Task: estimate the DFT-r2SCAN result for ScZrFe4 (F-43m).
Answer: shear modulus 81.0 GPa, Young's modulus 202 GPa, Poisson ratio 0.24, density 6.76 g/cm³, hydrostatic bulk modulus 131 GPa and universal anisotropy index 0.10

Q: What does r2SCAN+U give for Ca3Fe2Mo2O12 (P1)?
A: The shear modulus is 77.5 GPa, the Young's modulus is 198 GPa, the Poisson ratio is 0.28, the density is 4.56 g/cm³, the hydrostatic bulk modulus is 149 GPa and the universal anisotropy index is 0.04.

Task: estimate the DFT-r2SCAN result for RuSrSi2 (P21/m).
Answer: shear modulus 58.8 GPa, Young's modulus 149 GPa, Poisson ratio 0.27, density 5.28 g/cm³, hydrostatic bulk modulus 106 GPa and universal anisotropy index 0.28

Q: What does DFT-r2SCAN give for Ga3MnLa3 (C2/m)?
A: The shear modulus is 26.6 GPa, the Young's modulus is 68.0 GPa, the Poisson ratio is 0.28, the density is 6.25 g/cm³, the hydrostatic bulk modulus is 50.9 GPa and the universal anisotropy index is 0.90.

Task: estimate the DFT-r2SCAN result for InBi2SrO6 (R3).
Answer: shear modulus 28.4 GPa, Young's modulus 78.5 GPa, Poisson ratio 0.38, density 7.67 g/cm³, hydrostatic bulk modulus 107 GPa and universal anisotropy index 1.1

Q: What does DFT-r2SCAN give for CaGeP2O8 (C2/m)?
A: The shear modulus is 66.2 GPa, the Young's modulus is 160 GPa, the Poisson ratio is 0.21, the density is 3.64 g/cm³, the hydrostatic bulk modulus is 81.0 GPa and the universal anisotropy index is 0.82.

Q: What does DFT-r2SCAN give for Ti2Pd3Au4 (C2/m)?
A: The shear modulus is 57.2 GPa, the Young's modulus is 155 GPa, the Poisson ratio is 0.35, the density is 13.9 g/cm³, the hydrostatic bulk modulus is 177 GPa and the universal anisotropy index is 1.0.

Task: estimate the DFT-r2SCAN result for ZnZrSc4 (P4/mmm).
Answer: shear modulus 39.4 GPa, Young's modulus 98.5 GPa, Poisson ratio 0.25, density 4.11 g/cm³, hydrostatic bulk modulus 65.1 GPa and universal anisotropy index 0.79

Task: estimate the DFT-r2SCAN result for Ti3Fe2Rh (P4/mmm).
Answer: shear modulus 81.5 GPa, Young's modulus 208 GPa, Poisson ratio 0.28, density 7.21 g/cm³, hydrostatic bulk modulus 156 GPa and universal anisotropy index 0.14

Task: estimate the DFT-r2SCAN result for InScCa (P63/mmc).
Answer: shear modulus 36.8 GPa, Young's modulus 87.9 GPa, Poisson ratio 0.19, density 4.16 g/cm³, hydrostatic bulk modulus 46.3 GPa and universal anisotropy index 0.18

Q: What does r2SCAN+rVV10 give for C10H18O3 (P-1)?
A: The shear modulus is 4.8 GPa, the Young's modulus is 12.7 GPa, the Poisson ratio is 0.33, the density is 1.30 g/cm³, the hydrostatic bulk modulus is 12.4 GPa and the universal anisotropy index is 4.4.

Q: What does DFT-r2SCAN give for Ir2In5 (C2/c)?
A: The shear modulus is 39.3 GPa, the Young's modulus is 105 GPa, the Poisson ratio is 0.33, the density is 11 g/cm³, the hydrostatic bulk modulus is 102 GPa and the universal anisotropy index is 1.2.

Task: estimate the DFT-r2SCAN result for Mn3Ca8N8 (C2/m).
Answer: shear modulus 46.3 GPa, Young's modulus 116 GPa, Poisson ratio 0.26, density 3.25 g/cm³, hydrostatic bulk modulus 77.7 GPa and universal anisotropy index 0.20

Task: estimate the DFT-r2SCAN result for Ga4InPt3Gd2 (Cmc21).
Answer: shear modulus 42.0 GPa, Young's modulus 113 GPa, Poisson ratio 0.34, density 11.5 g/cm³, hydrostatic bulk modulus 117 GPa and universal anisotropy index 0.11

Q: What does DFT-r2SCAN give for HfTiMoAl (P4mm)?
A: The shear modulus is 62.0 GPa, the Young's modulus is 162 GPa, the Poisson ratio is 0.31, the density is 8.35 g/cm³, the hydrostatic bulk modulus is 139 GPa and the universal anisotropy index is 0.06.

Task: estimate the DFT-r2SCAN result for AuPdCaSr (Amm2).
Answer: shear modulus 21.7 GPa, Young's modulus 56.6 GPa, Poisson ratio 0.30, density 6.80 g/cm³, hydrostatic bulk modulus 47.5 GPa and universal anisotropy index 0.41

Task: estimate the DFT-r2SCAN result for Zn5PdTi4 (P4/mmm).
Answer: shear modulus 45.6 GPa, Young's modulus 122 GPa, Poisson ratio 0.34, density 6.88 g/cm³, hydrostatic bulk modulus 124 GPa and universal anisotropy index 8.8

Task: estimate the DFT-r2SCAN result for Ti4NbNi4P4 (I4/m).
Answer: shear modulus 110 GPa, Young's modulus 279 GPa, Poisson ratio 0.27, density 6.38 g/cm³, hydrostatic bulk modulus 201 GPa and universal anisotropy index 0.07

Task: estimate the r2SCAN+rVV10 result for C10H14MnN8O2 (P-1).
Answer: shear modulus 6.7 GPa, Young's modulus 17.4 GPa, Poisson ratio 0.30, density 1.62 g/cm³, hydrostatic bulk modulus 12.6 GPa and universal anisotropy index 2.9

Q: What does DFT-r2SCAN give for CuSc (Pnma)?
A: The shear modulus is 30.3 GPa, the Young's modulus is 81.8 GPa, the Poisson ratio is 0.35, the density is 5.11 g/cm³, the hydrostatic bulk modulus is 89.1 GPa and the universal anisotropy index is 0.56.

Task: estimate the DFT-r2SCAN result for Sc5Mg2Rh2Au (P4/mbm).
Answer: shear modulus 29.4 GPa, Young's modulus 78.9 GPa, Poisson ratio 0.34, density 5.37 g/cm³, hydrostatic bulk modulus 82.4 GPa and universal anisotropy index 0.72

Task: estimate the DFT-r2SCAN result for Pd2SmAs2 (I4/mmm).
Answer: shear modulus 34.2 GPa, Young's modulus 93.4 GPa, Poisson ratio 0.37, density 9.08 g/cm³, hydrostatic bulk modulus 116 GPa and universal anisotropy index 0.26

Q: What does DFT-r2SCAN give for ZnAg2F8 (P21/c)?
A: The shear modulus is 16.9 GPa, the Young's modulus is 43.5 GPa, the Poisson ratio is 0.29, the density is 4.88 g/cm³, the hydrostatic bulk modulus is 32.3 GPa and the universal anisotropy index is 2.7.

Task: estimate the DFT-r2SCAN result for In2Ti4ON (P-3m1).
Answer: shear modulus 81.0 GPa, Young's modulus 206 GPa, Poisson ratio 0.27, density 6.56 g/cm³, hydrostatic bulk modulus 152 GPa and universal anisotropy index 0.17